Computed values

compound & system & functional & remark & lower bound of the base-10 logarithm of the relative uptake rate on hydrogen-terminated SiGe versus HfO$_2$ at 350 °C & upper limit of log10(uptake rate on H-terminated SiGe / uptake rate on HfO$_2$) at 350 °C \\
\hline
Si0.5Ge0.5(100)-(2×1), with one H on each dimer atom versus amorphous HfO2 with 6.7 OH per nm² & initial uptake of tetrakis(dimethylamido)hafnium after the inhibitor butanethiol (100 Pa; a layer with a one-molecule gap in each cell wherever it stays), partial pressure of the precursor: 10 Pa & transition-state theory on HSE06-D3(BJ)//r²SCAN+rVV10 (no better than guessing on published processes) & r2SCAN+rVV10 missed its lab check on sticking probabilities; first steps on ideal surfaces, not a film's selectivity; one patch of a glass that a learned potential made; the limits are for a further step that takes 1 s or no time; this approach missed its lab check on selectivity; uptake on H-terminated SiGe may be too low; uptake on HfO2 is rough & -3.1 & -1.7 \\